DFT results

## thermal Mo ALD on Mo(110) using MoH2(EtCp)2 followed by (CH₃)₂NNH₂, doses: 10 Pa for 2 s then 100 Pa for 10 s, with 5 s purges
a mean-field microkinetic model on optB88-vdW//rev-vdW-DF2 (worse than guessing on published processes) results
remark: this model missed its lab check; the precursor already loosens a ligand as it lands; the model has no sink for the precursor's carbon, so any that stays limits growth; no growth of Mo, with solid C favoured; that may be false, as this functional puts deposition too far uphill
net Mo growth per cycle at 100 °C: 0.00 atoms/nm²
net Mo growth per cycle at 200 °C: 0.00 atoms/nm²
net Mo growth per cycle at 300 °C: 0.00 atoms/nm²
net Mo growth per cycle at 400 °C: 0.00 atoms/nm²